Simulation summary

According to PBEsol, H solute at the Σ9(221)[11̄0] STGB in bcc W (one solute atom per 0.90 nm²) (remark: only its sign in r2SCAN was checked against measurements) has a solute-induced change in the work of separation per solute atom in the Rice-Wang model, lowest-energy site on either fracture surface (negative = embrittling) of -0.88 eV. At the r2SCAN level, an O atom (bonded to 2 In and 1 Ga; 3.35 Å from the defect) at two interstitial H from a split H2 (charge 0; as one H on metal and a hydroxyl; the metals nearest to either H are In at 1.8 Å, Ga at 2.6 Å, In at 2.7 Å, In at 2.7 Å and In at 2.8 Å) in amorphous InGaO_x (In/Ga = 2/1) (remark: not checked against measurements; a learned potential made the glass; with the core hole its sign may differ) shows an initial-state ΔBE(O 1s) vs. the O mean in the defect-free film of -0.06 eV and a ΔE_B(O 1s, initial state) with respect to the same site in the defect-free cell of 0.01 eV. At the rev-vdW-DF2 level, Rh(acac)(cod) adsorbed on Rh(111) precovered with 4.5 C2H5 per nm² (1.57 nm² cell, acac: acetylacetonate, cod: 1,5-cyclooctadiene) (remark: this method missed its lab check on clean surfaces) shows an energy of adsorption (negative = exothermic) of -0.77 eV. At the ωB97X-D3(BJ) level, the transition state of the gas-phase protolysis Ir(acac)3 + HI → Ir(acac)2I + Hacac (singlet path; Hacac: acetylacetone (enol), acac: acetylacetonate) shows a forming H–O bond length of 1.01 Å and a MBO(H···O) for the bond being formed of 0.78.